DFT results

1. orthorhombic Hf3TiIn (space group Imm2, orthorhombic): TPSS (remark: doubtful: it includes the strain energy of another functional's geometry) enthalpy of formation -0.07 eV atom⁻¹